First-principles data

LDA gives orthorhombic ordered Mg0.5Zn0.25Cd0.25S0.75Se0.25 (#38) (remark: doubtful: it includes the strain energy of another functional's geometry) an alloy formation enthalpy from the Amm2 parent compounds Mg2Cd2S3Se and Mg2Zn2S3Se of 20.20 meV atom⁻¹.